Compound & Symmetry & System & Functional & Remark & Result \\
\hline
amorphous In-Zn oxide (In:Zn = 1:5) & - & O atom (bonded to 5 Zn; to 4 Zn without the defect; 3.32 Å from the defect) at interstitial H (charge -1; as H on metal; nearest metals Zn at 1.6 Å, Zn at 1.8 Å, Zn at 2.2 Å, Zn at 3.3 Å and Zn at 3.3 Å) & LAK on r²SCAN geometries & such values missed their lab check; a learned potential made the glass; usually not the lowest form at this charge; includes a lasting rearrangement of the glass & ¹⁷O quadrupolar coupling constant C_Q 2.66 MHz \\
(111)-oriented aluminum with 1.2 × 10¹⁴ oxygen atoms/cm² added to its bare surface & - & recoil ejection of AlO from the surface, AlO with its shared ligands kicked outward normal to the surface, its Al bonded to 9 surface Al atoms and its O atoms making 2 bonds to surface Al, Al 0.76 Å under the uppermost atom, 0.83 nm², 0 K, one run at 11.1 eV recoil & r²SCAN molecular dynamics & - & net spin moment inside the atomic spheres of the AlO at 65.92 fs 0.00 μ_B; net spin moment inside the atomic spheres of the AlO at 79.43 fs 0.00 μ_B; net spin moment inside the atomic spheres of the AlO at 97.04 fs 0.25 μ_B; net spin moment inside the atomic spheres of the AlO at 114.08 fs 0.35 μ_B \\
GaN & - & complex formed by a substitutional phosphorus impurity at the nitrogen site and a substitutional calcium impurity at the gallium site, spin state with total moment 1 μB for defect charge 0 and 0 μB for defect charge -1 & DD-r²SCAN & the pair isn't bound at some charges; such values missed their lab check & spectral width of the emission at T = 0 K (e⁻ capture, initial q = 0) 0.38 eV; full width at half maximum of the emission band at 0 K for hole capture at charge -1 0.35 eV \\
V_N–Mg_B pair in isolated 1L h-BN & - & - & dielectric-dependent range-separated hybrid r²SCAN & such values missed their lab check & (0/+1) level relative to the valence band maximum 1.01 eV; ε(+1/0) − E$_{vac}$ -6.83 eV; (−1/0) level relative to the valence band maximum 5.72 eV; ε(0/-1) − E$_{vac}$ -2.13 eV \\
an O vacancy near the interface of HfO2 on GaAs(110) & - & 0.8 Å into the amorphous HfO2 from interface 1, the upper (110) face of GaAs against HfO2, at a site bonded to 1 Ga + 2 Hf & HSE & one site in one model; not converged with the cell's size; this method missed its lab check & effective correlation energy U_eff at charge state 0 1.43 eV; effective correlation energy U_eff at charge state -1 -0.11 eV \\
Ni$_{2}$Al$_{3}$ & P$\bar{3}$m1 & argon trapped by the aluminum vacancy, of the inequivalent Al sites the lowest, Ar surrounded by 5 Al and 2 Ni, displaced host Ni & r²SCAN & - & closest Ar-Al contact 2.48 Å; closest Ar-Ni contact 2.87 Å; Ar–vacancy distance (vacancy on the nearest ideal Al site) 1.06 Å; d(Ar–nearest vacant Ni site) 1.5 Å \\
InGaZnO$_{4}$ (amorphous, surface OH: 6.9 nm⁻²) & - & band of the Si-O stretch of O bonded to Ga and Si (mixed with the Ga-O stretch of O bonded to Ga and Si; one mode per cell) at the reacting site before the step O-H* + O-SiMe2(NMe2)* → (O)2SiMe2* + HNMe2 (earlier: SiMe2(NMe2)2 binds at O-H and loses NMe2 as HNMe2), supercell cross-section 1.2 nm² & r²SCAN+rVV10 & such values missed their lab check in r2SCAN+rVV10; one small patch, and a learned potential made the glass & vibrational frequency in the harmonic approximation 999 cm^-1 \\
the reaction CHOH* → HCO* + H* on Mo/Si-terminated tetragonal MoSi2(110) & - & - & optB88-vdW//rev-vdW-DF2 & the same calculation in rev-vdW-DF2 missed its lab check & intrinsic activation energy of the surface step, from the adsorbed reactant 0.45 eV \\
GaAs & - & complex formed by an arsenic vacancy defect and a substitutional tin impurity at the gallium site, charge +1, spin 1/2, about Cs symmetry, nucleus: Sn with 3 As at 2.71 to 2.73 Å, part of the defect, 3.32 Å from the atom with the most spin & r²SCAN on HSE06 geometries & this charge is never the stable one & integrated spin magnetization in the atom's Voronoi volume 0.082 electrons \\
OsAl & Pm$\bar{3}$m & freestanding 1.95 nm thick membrane with (100) surface orientation, made, 13 atomic layers, Al-terminated on both sides, T = 300 K, transport along [011] & RPBE on rescaled r²SCAN geometries & not checked against measurements & ballistic electrical conductance per unit transverse length 26.7 G₀/nm; specific ballistic conductance G$_{b}$/A 1.05 ×10¹⁵ S/m²; conductance per unit cross section relative to bulk in the ballistic limit 0.786; relative conductivity σ/σ$_{bulk}$ (constant-τ approximation, same τ for both) 0.730 \\
a Si dangling bond (backed by two Si and one O) near the interface of HfO2 on Si(001) & - & 0.6 Å into the Si from interface 2, the lower (001) face of Si against HfO2, total charge 0, reaction: Si-H + HF → Si-F + H2 & r²SCAN & one path at one site in one model; only H's modes are counted; not checked against measurements & change in forward barrier height due to zero-point energy, for hydrogen -0.079 eV; zero-point correction to the forward migration or reaction barrier for ²H -0.056 eV; zero-point contribution to the barrier of the back reaction with hydrogen 0.000 eV; ΔZPE of the reverse barrier with deuterium 0.000 eV; zero-point energy correction to the reaction energy, with hydrogen -0.079 eV; zero-point energy correction to the reaction energy, with deuterium -0.056 eV \\
thermal ALD recipe for CoSi$_{2}$ on silicon-terminated CoSi$_{2}$(111) with Co(iPr-amd)2 dosed before Si$_{2}$H$_{6}$ & - & doses: 10 Pa for 2 s then 100 Pa for 10 s, with 5 s purges, iPr-amd: N,N'-diisopropylacetamidinate & a mean-field microkinetic model on optB88-vdW//rev-vdW-DF2 (worse than guessing on published processes) & this model missed its lab check; growth from the precursor alone may be false; the precursor already loosens a ligand as it lands; the model has no sink for the precursor's carbon, so any that stays limits growth; saturation is unsure, as dense layers rebuild the surface; no growth of CoSi2, with solid Si3N4 favoured; that may be false, as this functional puts deposition too far uphill; not yet steady; a gap in growth may be false, as a full layer can jam in the model & net growth per cycle of cobalt at a deposition temperature of 400 °C 0.023 atoms/nm²; net growth per cycle of silicon at a deposition temperature of 400 °C 0.045 atoms/nm² \\